We ran HSE06 with spin-orbit coupling on mercury monoxide (P4_1, #76) and found that its share of Rashba's pattern in the conduction edge's spins in HSE06 is 0.00 %, its share of the conduction edge's spins on one axis in HSE06 is 89 %, its overall share of the conduction edge's spins on one axis in HSE06 is 89 %, its valley splitting of the valence edge in HSE06 is 0.000 meV and its excess of the least direct gap over the band gap with spin-orbit coupling in HSE06 is 0.27 eV.